We ran r2SCAN on C on N's site near the interface of Si3N4 on the polar faces of GaN (1.4 Å into the GaN from interface 1, the Ga face, (0001), of GaN against Si3N4) (remark: one site in one model; the same calculation in HSE06 missed its lab check) and found that its (0/-1) charge transition level above the VBM of GaN is 0.63 eV. We ran r2SCAN+rVV10 on Mg/Zr co-doped rocksalt Al₀.₇₅Sc₀.₂₅N with 4.17% Mg and 4.17% Zr on the cation sites (stress-free, one quasi-random Al32Sc12Zr2Mg2N48 cell) (remark: this method missed its lab check) and found that its ΔE relative to wurtzite is 125.4 meV per formula unit. We ran r2SCAN on r2SCAN+rVV10 geometries on the reaction W-O + HBr → W-Br + H-O of one molecule with one W-O bond in WO₃ glass (at one 1.7 Å bond picked for a low transition state, with the attacked W bonded to 5 O, and the leaving O to 1 W) (remark: not checked against measurements; a learned potential made the glass; its cells are open ones, with large voids; the search is unsure in glasses with a metal) and found that its ΔE(free molecule + empty glass → pre-reaction complex) is -0.24 eV. We ran HSE06 ΔSCF on r2SCAN+rVV10 geometries on a W atom (bonded to 6 F, and to O of the surface) of intact adsorbed WF6 on pristine monoclinic ZrO₂(1̄11) (coverage 0.75 per nm²) (remark: its lab check passed, but had no case like this; its calibration, in a metal, may not carry over; at best metastable, as a reacted form is lower; less sure, as electrons probably drifted into a level that the hole pulls down; functionals disagree widely; less sure for a transition metal in a compound) and found that its BE(W 4f7/2) relative to E_vac of the surface prior to adsorption (single-line experimental calibration) is 43.38 eV. When a Zn atom (bonded to 4 O; 2.31 Å from the defect) at interstitial H (charge -1; as a hydroxyl; nearest metals Zn at 2.3 Å, Zn at 2.6 Å, In at 2.7 Å, In at 2.9 Å and In at 2.9 Å) in amorphous InGaZnO_x (In/Ga/Zn molar ratio 5/1/6) is calculated with r2SCAN (remark: not checked against measurements; a learned potential made the glass; it may ionize in a larger cell; metals trap two of the electrons, and in HSE06 such forms are almost never as stable as charge +1; includes a lasting rearrangement of the glass; without the cell's charged background, about 0.2 eV higher per unit of positive charge; with the core hole its sign may differ), the Zn 1s XPS binding energy shift (initial-state approximation) referenced to the mean of all Zn sites in the defect-free film is 0.03 eV and the change in the atom's initial-state Zn 1s binding energy on introducing the defect is -0.21 eV. When a missing aluminum atom near the interface of Al₀.₂₅Ga₀.₇₅N coherently grown on GaN(0001) (1.6 Å into the Al0.25Ga0.75N from interface 1, the Ga face, (0001), of GaN against Al0.25Ga0.75N, at a site bonded to 4 N) is calculated with HISS (remark: one site in one model; the same calculation in HSE06 missed its lab check), the spacing of the (q/q−1) and (q+1/q) charge transition levels, U_eff = ε(q/q−1) − ε(q+1/q), at q = -1 is 0.51 eV and the spacing of the (q/q−1) and (q+1/q) charge transition levels, U_eff = ε(q/q−1) − ε(q+1/q), at q = -2 is 0.38 eV. When the reaction SiO* → O* + Si* on Si-terminated Mo3Si(110) precovered with 11.8 O per nm² (1.35 nm² cell) is calculated with harmonic transition-state theory on RPBE//rev-vdW-DF2 (remark: the layer has a lower arrangement that the search missed; the barrier may be too high, as the path starts above the reactants' lowest state; the saddle has no imaginary mode on a rigid slab; the surface itself rearranges; the layer rearranges into a higher form than its reference, and a lower one may exist; any barrier to entering the layer is left out), the log10 of the reactive sticking coefficient at 300 °C, neglecting site blocking by the layer is -2.7. When a strontium substitutional on indium in ordered In₀.₅Al₀.₅P (#115) is calculated with HSE06 (remark: a charge may not be stable; not checked against measurements), the charge-state transition level (2+/0) referenced to the VBM is 0.23 eV and the charge-state transition level (2+/0) under the CBM is 2.03 eV. When a gallium–zinc defect pair (Ga_Sn–Zn_Sn) in tetragonal rutile SnO₂ (charge -2, spin 1/2, about Cs symmetry, nucleus: Zn with 6 O at 2.04 to 2.29 Å, part of the defect, 2.29 Å from the atom with the most spin) is calculated with r2SCAN on HSE06 geometries (remark: the isotropic part lacks core polarization), the isotropic hyperfine coupling constant of ⁶⁷Zn is -5.60 MHz and the axial component (A∥ − A_iso)/2 of the ⁶⁷Zn hyperfine tensor is -0.26 MHz. We ran r2SCAN+rVV10 on a bilayer of WSiGeN4 (N-Si-N-W-N-Ge-N from the bottom) with its upper layer shifted 5/6 of the cell's long diagonal from AbBcBbA AcCbCcA stacking (sites lettered from the bottom, anions in capitals, AbBcBbA BaAcAaB is at 1/3) (remark: not checked against measurements) and found that its total energy minus that of the AbBcBbA BaAcAaB stacking is 68.97 meV per unit cell, its interlayer distance between facing atomic planes is 3.222 Å and its electrostatic potential of the top vacuum region relative to the bottom one is -992.9 mV. We ran r2SCAN on HSE06 geometries on F on O's site next to Zn on Ga's site in β-Ga2O3 (C2/m) (charge +1, spin 1/2, on the Ga site with 4 O at a mean 1.84 Å and the O site with 3 Ga at a mean 1.91 Å, about C1 symmetry, nucleus: Zn with 3 O at 1.86 to 1.96 Å and 1 F at 2.02 Å, part of the defect, 1.96 Å from the atom with the most spin) (remark: the sign means little, as η is near 1) and found that its eQV_zz/h (⁶⁷Zn) is 31.3 MHz. When the gas-phase formation of Hf(OH)₄ and HCl from Hf(OH)₃Cl and H₂O by protonolysis is calculated with transition-state theory with Eckart tunneling on PW6B95-D3(BJ)//ωB97X-D3(BJ) (remark: the same calculation in ωB97M-V missed its lab check on rates), the log10(k∞/cm³ molecule⁻¹ s⁻¹) at 100 °C is -17.1, the log10(k∞/cm³ molecule⁻¹ s⁻¹) at 200 °C is -16.3, the log10(k∞/cm³ molecule⁻¹ s⁻¹) at 300 °C is -15.7 and the log10(k∞/cm³ molecule⁻¹ s⁻¹) at 400 °C is -15.3.